DFT results

r2SCAN+rVV10 predicts that Pd1 Se4 Sn1 in C2/m, #12 has a hull distance of 0.0 meV/atom, an E_coh of 3.51 eV atom⁻¹, a density ρ of 6.41 g/cc and an energy of formation including the spin-orbit interaction of -0.384 eV atom⁻¹.
r²SCAN predicts that La1 O6 Pt1 Sb1 in P312, #149 has a F_vib(50 K) of 68 meV/atom, a F_vib(100 K) of 66 meV/atom, a F_vib(200 K) of 57 meV/atom, a F_vib(298 K) of 40 meV/atom, a F_vib(600 K) of -47 meV/atom and a F_vib(1000 K) of -217 meV/atom.